Calculated properties

Within r2SCAN+rVV10, GeSc2S4 in #160 is found to have a calculated electronic band gap of 0.5 eV.
GeSi5 in #44 (on the lattice of SnSi5) was studied in evGW0@PBEsol, where its calculated electronic band gap equals 1.1 eV.
Experiment gives unstrained Pt3In (Cu3Au type, Pm-3m) a band gap of 0 eV (a metal, no gap). Within hybrid DFT (HSE06), L12 Pt3In in Pm-3m (+2.25% uniaxial strain along [111]) is found to have a calculated electronic band gap of 0.0 eV.
RbLiSnCl6 in P312 (+0.8% biaxial strain in the (0001) plane) was studied in hybrid DFT (HSE06), where its calculated electronic band gap equals 4.5 eV.
Within PBEsol+D3(BJ), RbH2I in Pmmn is found to have a calculated electronic band gap of 4.4 eV.
As measured, CsI (phase not stated) has a band gap of 6.2 eV (Tl-activated, approximate). Within hybrid DFT (HSE06), CsI in P63/mmc is found to have a calculated electronic band gap of 4.8 eV.
In the lab, AlP (zincblende, F-43m) shows a band gap of 2.45 eV (298 K, indirect). Within DFT (PBEsol), AlP in #136 is found to have a calculated electronic band gap of 1.7 eV.
ordered Hg0.25Mg0.75Te in #38 was studied in hybrid DFT (HSE06), where its calculated electronic band gap equals 1.7 eV.
Within HISS, ordered Cd0.6Hg0.4Se0.2Te0.8 in #160 (-1.6% biaxial strain in the (10-10) plane) is found to have a calculated electronic band gap of 0.9 eV.
FeCu4S4 in I-42m (+3% uniaxial strain along [001]) was studied in HISS, where its calculated electronic band gap equals 0.0 eV.
Measurements on unstrained NbTe2 (phase not stated) find a band gap of 0 eV (metallic, no gap). 1T-NbTe2 (-1% uniaxial strain along [1-100]) was studied in r2SCAN+D3(BJ), where its calculated electronic band gap equals 0.0 eV.
MgZn5Te6 in P3m1 was studied in DFT (r2SCAN), where its calculated electronic band gap equals 1.8 eV.
Within hybrid DFT (HSE06), AlVGe in #129 is found to have a calculated electronic band gap of 0.0 eV.
In experiments on LiNbO3 (trigonal, R3c), the band gap is 4.2 eV (single crystal). LiNbO3 in #99 was studied in hybrid DFT (HSE06), where its calculated electronic band gap equals 3.5 eV.
Within PBE0-1/3, SO2 in #41 (at 2 GPa) is found to have a calculated electronic band gap of 5.7 eV.
Within LC-ωPBE, Ba3La4O9 in #146 is found to have a calculated electronic band gap of 9.5 eV.
CrWMo2Pt8 in I4/mmm was studied in PBEsol+DMFT, where its calculated electronic band gap equals 0.0 eV.
Mg3NBi in #221 (at 10 GPa) was studied in DFT (r2SCAN), where its calculated electronic band gap equals 1.3 eV.
ZrSn2Te6 in #148 was studied in sX-LDA, where its calculated electronic band gap equals 0.0 eV.
When ZnS (8H, P63mc) at ambient pressure is measured, the band gap is 3.83 eV. 8H-ZnS in P63mc (at 12 GPa) was studied in hybrid DFT (HSE06), where its calculated electronic band gap equals 4.0 eV.
Within DFT (PBEsol), YRuSi in #187 is found to have a calculated electronic band gap of 0.0 eV.
FeF4 in #65 (+1.5% uniaxial strain along [100], other dimensions held) was studied in hybrid DFT (HSE06) (remark: not the ground state), where its calculated electronic band gap equals 2.7 eV.
Mg2Cd2Se3Te in Cm was studied in MS0 (remark: doubtful: the gap is so narrow that the bands may be crossed or inverted), where its calculated electronic band gap equals 0.1 eV.
Within hybrid DFT (HSE06), ordered Sb0.5As2.5Ga2 in #160 is found to have a calculated electronic band gap of 0.0 eV.
ordered Cd0.2Zn0.8Se0.8Te0.2 in #44 was studied in hybrid DFT (HSE06), where its calculated electronic band gap equals 1.6 eV.
Sn2Cd3S2Te3 in C2/m (on the lattice of Sn2Ge3S2Te3) was studied in DFT (r2SCAN), where its calculated electronic band gap equals 0.3 eV.
Within PBEsol+U+SOC, ordered Mg0.75Hg0.25Se0.5Te0.5 in #160 (remark: doubtful: the gap is so narrow that the bands may be crossed or inverted) is found to have a calculated electronic band gap of 0.1 eV.
NbRu in Cmmm was studied in DFT (PBEsol), where its calculated electronic band gap equals 0.0 eV.
ScPt2Zn in #139 (-2.25% uniaxial strain along [100], other dimensions held) was studied in DFT (LDA), where its calculated electronic band gap equals 0.0 eV.
SrCu2GaSn in Imm2 was studied in hybrid DFT (HSE06), where its calculated electronic band gap equals 0.0 eV.
ordered PbSi0.5Ge1.5 in #8 (at 6 GPa) was studied in hybrid DFT (HSE06), where its calculated electronic band gap equals 0.0 eV.
Within DD-r2SCANH+SOC, ordered In0.4Al0.6As0.8Sb0.2 in #160 is found to have a calculated electronic band gap of 1.1 eV.